Computed values

r2SCAN gives ScIr4Al3 [No. 123] a reflectance at a wavelength of 450 nm of 47 %, a reflectance at a wavelength of 550 nm of 45 %, a reflectance at a wavelength of 633 nm of 41 % and a reflectance at a wavelength of 650 nm of 41 %.
r2SCAN gives Gd2ThMg [P4/mmm] a reflectance at a wavelength of 450 nm of 62 %, a reflectance at a wavelength of 550 nm of 62 %, a reflectance at a wavelength of 633 nm of 62 % and a reflectance at a wavelength of 650 nm of 62 %.
r2SCAN predicts that La2RhSi [No. 38] has a reflectance at a wavelength of 450 nm of 48 %, a reflectance at a wavelength of 550 nm of 53 %, a reflectance at a wavelength of 633 nm of 54 % and a reflectance at a wavelength of 650 nm of 54 %.
r2SCAN predicts that Ca4PdIn [C2/c] has a reflectance at a wavelength of 450 nm of 57 %, a reflectance at a wavelength of 550 nm of 64 %, a reflectance at a wavelength of 633 nm of 67 % and a reflectance at a wavelength of 650 nm of 67 %.
r2SCAN gives BaLaCuSi3 [No. 69] a reflectance at a wavelength of 450 nm of 44 %, a reflectance at a wavelength of 550 nm of 42 %, a reflectance at a wavelength of 633 nm of 44 % and a reflectance at a wavelength of 650 nm of 43 %.
r2SCAN predicts that Zr2Ni3PtSi4 [No. 115] has a reflectance at a wavelength of 450 nm of 50 %, a reflectance at a wavelength of 550 nm of 53 %, a reflectance at a wavelength of 633 nm of 48 % and a reflectance at a wavelength of 650 nm of 48 %.
r2SCAN gives VRh8 [I4/mmm] a reflectance at a wavelength of 450 nm of 77 %, a reflectance at a wavelength of 550 nm of 79 %, a reflectance at a wavelength of 633 nm of 80 % and a reflectance at a wavelength of 650 nm of 80 %.
r2SCAN gives Sc3NiIn [P63/mmc] a reflectance at a wavelength of 450 nm of 50 %, a reflectance at a wavelength of 550 nm of 54 %, a reflectance at a wavelength of 633 nm of 54 % and a reflectance at a wavelength of 650 nm of 54 %.
r2SCAN gives Sc4Rh2PtZn [No. 166] a reflectance at a wavelength of 450 nm of 29 %, a reflectance at a wavelength of 550 nm of 41 %, a reflectance at a wavelength of 633 nm of 54 % and a reflectance at a wavelength of 650 nm of 56 %.
r2SCAN gives Y2Ni2Si3 [No. 63] a reflectance at a wavelength of 450 nm of 44 %, a reflectance at a wavelength of 550 nm of 50 %, a reflectance at a wavelength of 633 nm of 50 % and a reflectance at a wavelength of 650 nm of 51 %.
r2SCAN gives CeAu4Si2 [No. 65] a reflectance at a wavelength of 450 nm of 48 %, a reflectance at a wavelength of 550 nm of 53 %, a reflectance at a wavelength of 633 nm of 54 % and a reflectance at a wavelength of 650 nm of 55 %.
r2SCAN+rVV10 gives Ba3Au4As4 [No. 12] a reflectance at a wavelength of 450 nm of 40 %, a reflectance at a wavelength of 550 nm of 47 %, a reflectance at a wavelength of 633 nm of 46 % and a reflectance at a wavelength of 650 nm of 46 %.
r2SCAN+rVV10 predicts that Rb2Sc2Sb2S [No. 139] has a reflectance at a wavelength of 450 nm of 41 %, a reflectance at a wavelength of 550 nm of 36 %, a reflectance at a wavelength of 633 nm of 30 % and a reflectance at a wavelength of 650 nm of 30 %.
r2SCAN predicts that Y2Ni4CuGa3 [No. 115] has a reflectance at a wavelength of 450 nm of 57 %, a reflectance at a wavelength of 550 nm of 57 %, a reflectance at a wavelength of 633 nm of 58 % and a reflectance at a wavelength of 650 nm of 59 %.
r2SCAN+rVV10 predicts that Cs3PdAu2Br9 [No. 164] has a reflectance at a wavelength of 450 nm of 14 %, a reflectance at a wavelength of 550 nm of 11 %, a reflectance at a wavelength of 633 nm of 32 % and a reflectance at a wavelength of 650 nm of 37 %.
r2SCAN gives Y4Pd2O [P21/m] a reflectance at a wavelength of 450 nm of 37 %, a reflectance at a wavelength of 550 nm of 42 %, a reflectance at a wavelength of 633 nm of 51 % and a reflectance at a wavelength of 650 nm of 53 %.